DFT results

compound; space group; case; theory; result
NbSeTe; P-3m1; -; PBE+D3(BJ); enthalpy of formation -0.6 eV per atom
HfS2; -; nanosheet; LDA; VBM depth below vacuum 6.4 eV
Ba2ZrTiO6; P4/mmm, No. 123; -2% uniaxial deformation along [001]; PBEsol; "total energy per atom referenced to zero strain 5.218 meV/atom; longitudinal stress in uniaxial tension (+) or compression (−) -6.075 GPa"
KCo2Se2; I4/mmm, No. 139; at p = 1.5 GPa; LDA; net spin moment 0.4 μB per atom
filled skutterudite CeFe4P12; Im-3; -; PET-OMat-S (machine-learned potential); enthalpy of formation -0.7 eV per atom
Sc2Au2O3Se3; C2, No. 5; +0.5% uniaxial deformation along [100]; PBEsol; atomic volume 18 Å³ per atom
SiO2; Pna21, No. 33; -1.5% uniaxial deformation along [001]; PBE; "d_max from O to its first coordination shell 1.626 Å; average Poisson strain 0.075 %"
GaS; Fm-3m, No. 225; -; r2SCAN+rVV10; "D(E) averaged from about 0.2 eV below to about 0.2 eV above E_F 0.398 states/eV per atom; average electron speed at the Fermi level 8.920 10⁵ m/s; ΔE (vs. P63/mmc phase) 317.1 meV/atom"
NaIO2H2; Cmcm; -; PBEsol; enthalpy of formation -0.2 eV per atom
delafossite CuAlO2; R-3m, No. 166; ε_biax = +1.2% in the (0001) plane; LDA; "total energy per atom referenced to zero strain 3.067 meV/atom; average in-plane stress (tensile positive) 4.159 GPa"
Hf8O13; R-3; -1.6% biaxial strain in the (10-10) plane; PBE; "c-axis lattice parameter 14.70 Å; volumetric mass density 9.292 g/cc; mean nearest-neighbour distance 2.073 Å; minimum distance from Hf to its nearest neighbors 1.985 Å; d_max from Hf to its first coordination shell 2.236 Å; strain perpendicular to the (10-10) plane 1.631 %"
Pt2GeSi; Pmn21; at 10 GPa; TPSS; calculated electronic band gap 0.0 eV